## vacuum-separated ZrO2 (110) slab containing 8 cation planes and constructed from the non-centrosymmetric orthorhombic structure (space group Pca2_1), polar axis c, with 1 × (3 O replaced by 2 N) on each face per 37 Å² cell
PBEsol on r2SCAN+rVV10 geometries results
remark: not checked against measurements
surface energy (mean of both faces, relative to the crystal and free NH3 and H2O at 0 K): 3.3 J/m²
energy relative to the bulk monoclinic (P21/c) phase and free NH3 and H2O at 0 K: 1011.4 meV per cation
energy of the crystal that it was cut from relative to the bulk monoclinic (P21/c) phase: 52.3 meV per cation
energy change from the bare film (per 3 O replaced by 2 N, taking up NH3 and giving off H2O, negative if favorable): 4.131 eV
magnitude of the difference between its faces' vacuum levels: 0.01 eV

## a free-standing (211) film of 5 cation layers cut from antipolar orthorhombic (Pbca) HfO2, indexed on a 10.0 × 5.2 × 5.0 Å cell, in-plane lattice relaxed, with areas as cut, bare
r2SCAN on r2SCAN+rVV10 geometries results
remark: not checked against measurements
surface energy (mean of both faces): 1.3 J/m²
energy relative to the bulk monoclinic (P21/c) phase: 419.8 meV per cation
energy of the crystal that it was cut from relative to the bulk monoclinic (P21/c) phase: 44.1 meV per cation
magnitude of the difference between its faces' vacuum levels: 0.00 eV

## free-standing (001) slab of antipolar orthorhombic (Pbca) Hf0.5Zr0.5O2 with 6 cation layers, indexed on a 10.0 × 5.2 × 5.1 Å cell, Hf and Zr in alternate planes, at +1.5% biaxial strain, bare
r2SCAN+rVV10 results
remark: not checked against measurements
surface energy (mean of both faces, relative to the equally strained crystal): 2.1 J/m²
energy relative to the bulk monoclinic (P21/c) phase without strain: 634.1 meV per cation
energy of the equally strained crystal that it was cut from relative to the bulk monoclinic (P21/c) phase without strain: 45.0 meV per cation
magnitude of the difference between its faces' vacuum levels: 0.01 eV

## tungsten disilicide, (3 2 -1) facet, C11b structure, unreconstructed, vicinal to (110), second lowest-energy edge termination in PBEsol at midway chemical potentials, whose least coordinated atom is Si with 5 neighbours, with 1 more Si atom per period than the crystal and its terraces would have
RPBE on rescaled PBEsol geometries results
remark: not checked against measurements
surface energy (chemical potentials midway between the pure elements' limits): 2.2 J/m²

## VAl3 [I4/mmm], (103) surface, outer planes as cut: Al/Al/Al/V at depths of 0.0/0.6/1.1/1.7 Å, axes: 3.8 × 3.8 × 8.3 Å
RPBE//rev-vdW-DF2 results
remark: not checked against measurements
surface energy (at mid-range chemical potentials): 1.5 J/m²

## free-standing α-Al2O3(01-12) slab (corundum, R-3c) with 10 cation layers, indexed on a 4.8 × 4.8 × 13.0 Å cell, bare
LDA on r2SCAN+rVV10 geometries results
remark: not checked against measurements
surface energy (mean of both faces): 2.0 J/m²
energy relative to the bulk α (corundum, R-3c) phase: 308.3 meV per cation
magnitude of the difference between its faces' vacuum levels: 0.00 eV

## freestanding 10-cation-layer (010) slab cleaved from bulk C2/m β-Ga2O3, indexed on a 12.2 × 3.0 × 5.8 Å cell, with 2 H2O taken up on each face per 69 Å² cell
LDA on r2SCAN+rVV10 geometries results
remark: the same calculation in r2SCAN+rVV10 missed its lab check
surface energy (mean of both faces, relative to the crystal and free H2O at 0 K): 0.6 J/m²
energy change from the bare film (per H2O taken up, negative if favorable): -2.127 eV

## platinum silicide [Pnma], (001) slab, outer planes as cut: Si/Si/Pt/Pt at depths of 0.0/1.0/1.7/2.3 Å, axes: 5.7 × 3.6 × 6.0 Å
RPBE//rev-vdW-DF2 results
remark: not checked against measurements
surface energy (at mid-range chemical potentials): 1.6 J/m²

## a free-standing (001) film of 4 cation layers cut from brookite (Pbca) TiO2, indexed on a 9.2 × 5.4 × 5.1 Å cell, bare
r2SCAN+rVV10 results
remark: not checked against measurements
surface energy (mean of both faces): 1.4 J/m²
magnitude of the difference between its faces' vacuum levels: 0.00 eV

## freestanding rutile-type GeO2 (P42/mnm) nanosheet with (110) faces and a thickness of 6 cation layers, bare
r2SCAN+rVV10 results
remark: not checked against measurements
surface energy (mean of both faces): 1.5 J/m²
energy relative to the bulk rutile (P42/mnm) phase: 270.5 meV per cation
magnitude of the difference between its faces' vacuum levels: 0.00 eV

## CoSi2, (331) surface, fluorite structure, unreconstructed, terrace ending in a whole Si-Co-Si layer, vicinal to (111), third lowest-energy edge termination in PBEsol at midway chemical potentials, whose least coordinated atom is Co with 4 neighbours, with 1 fewer Si atom per period than the crystal and its terraces would have
LDA on rescaled PBEsol geometries results
remark: not checked against measurements
surface energy (chemical potentials midway between the pure elements' limits): 2.6 J/m²

## AlCu [C2/m], (201) slab, outer planes as cut: Al/Al/AlCu/Cu3 at depths of 0.0/0.7/0.8/1.5 Å, axes: 12.1 × 4.1 × 6.9 Å
RPBE//rev-vdW-DF2 results
remark: not checked against measurements
surface energy (at mid-range chemical potentials): 1.2 J/m²

## rhodium silicide [Pnma], (102) slab, outer planes as cut: Si/Rh/Si/RhSi at depths of 0.0/0.3/0.4/0.8 Å, axes: 5.6 × 3.1 × 6.4 Å
RPBE//rev-vdW-DF2 results
remark: not checked against measurements
surface energy (at mid-range chemical potentials): 1.8 J/m²

## isolated SnO2(100) slab of 6 cation planes built from the α-PbO2-like Pbcn phase, indexed on a 4.7 × 5.7 × 5.2 Å cell, with 2 HF taken up on each face per 30 Å² cell
one-shot HSE06 on r2SCAN+rVV10 orbitals and geometries results
remark: not checked against measurements
surface energy (mean of both faces, relative to the crystal and free HF at 0 K): -0.6 J/m²
energy relative to the bulk rutile (P42/mnm) phase and free HF at 0 K: -122.1 meV per cation
energy of the crystal that it was cut from relative to the bulk rutile (P42/mnm) phase: 59.5 meV per cation
energy change from the bare film (per HF taken up, negative if favorable): -2.227 eV

## Al5W [P6322], (10-11) slab, outer planes as cut: Al/Al/Al/Al at depths of 0.0/0.3/0.7/1.0 Å
optB88-vdW//rev-vdW-DF2 results
remark: not checked against measurements
surface energy (at mid-range chemical potentials): 1.4 J/m²

## nickel disilicide, (132) slab, fluorite structure, unreconstructed, terrace ending in a whole Si-Ni-Si layer, vicinal to (111), third lowest-energy edge termination in PBEsol at midway chemical potentials, whose least coordinated atom is Ni with 4 neighbours, with 1 fewer Si atom per period than the crystal and its terraces would have
RPBE on rescaled PBEsol geometries results
remark: not checked against measurements
surface energy (chemical potentials midway between the pure elements' limits): 1.1 J/m²

## copper dialuminide [I4/mcm], (110) slab, outer planes as cut: Cu2/Al/Al2/Al at depths of 0.0/0.8/2.1/3.5 Å, axes: 6.0 × 6.0 × 4.9 Å
rev-vdW-DF2 results
remark: not checked against measurements
surface energy (at mid-range chemical potentials): 2.0 J/m²
surface energy (Al-poor limit): 2.0 J/m²
surface energy (Al-rich limit): 2.0 J/m²